harmonic transition-state theory on r²SCAN+rVV10//rev-vdW-DF2 run on reaction Mo(CH2CHCH2)Cp(CO)2* → MoCp(CO)2* + CH2CHCH2* on Mo(321) (remark: the same calculation in rev-vdW-DF2 missed its lab check on barriers; the barrier may be far too high, as the path may not begin at the reactant's lowest pose; no saddle was found on the path) finished: log₁₀ of the forward rate constant k_f (s⁻¹) at 200 °C = 1.9, log₁₀ of the forward rate constant k_f (s⁻¹) at 300 °C = 4.0, log₁₀ of the forward rate constant k_f (s⁻¹) at 400 °C = 5.5, log10 k_b (s⁻¹ per site, unit coverages) at 300 °C = -7.2, log10 of the reaction probability per gas-surface collision at 300 °C = 0.0